Calculated properties

When Ru substituting for Fe in FeCo2Ga in Fm-3m (1 in 8) is calculated with r2SCAN, the length of lattice vector a is 5.694 angstrom, the mean dopant-site bond length (CN = 8) is 2.492 angstrom and the change in cell volume per atom is 1.219 %.
We ran HSE06 on ullmannite-type IrSbSe and found that its median optical transition energy is 4.635 eV.
When a (100)-oriented surface of LaCu2P2 in I4/mmm, no. 139 (slab thickness = 11.6 Å) is calculated with r2SCAN+SOC, the surface energy γ is 1.19 J/m².
When the (100) surface of YRhPO in P4/nmm (7.8 Å film) is calculated with HSE06 (remark: doubtful: it includes the strain energy of another functional's geometry), the surface energy γ is 1.16 J/m².
We ran vdW-DF on LuPtAl in Pnma, no. 62 and found that its average DOS within approximately ±0.4 eV of the Fermi level is 0.459 states/eV per atom.
When a two-dimensional crystal of ZrTe2 in P6_3mc, no. 186 (2L) is calculated with HSE06+D3(BJ) (remark: doubtful: the result may have an error that comes from the set-up or the analysis), the work function φ is 4.90 eV.
We ran vdW-DF2 on the (100) surface of HfMoGe in Pnma (10.4 Å film) and found that its work function φ is 3.03 eV.
When K2MnF5 in P4/mmm, no. 123 is calculated with r2SCAN (remark: not the ground state), the isotropic shear modulus μ (Hill approximation) is 11.19 GPa, the VRH-averaged elastic modulus E is 29.45 GPa, the elastic constant C11 is 45.17 GPa, the elastic constant C12 is 6.46 GPa, the elastic constant C13 is 12.64 GPa and the elastic constant C44 is 6.51 GPa.